r2SCAN+rVV10 gives Cl4 I1 Rb5 in C2/m an electron mass 15° off the [10−1] direction of 0.41 m₀, an electron mass 4° off the [101] direction of 0.42 m₀ and an effective mass of electrons along the crystallographic b axis of 0.43 m₀.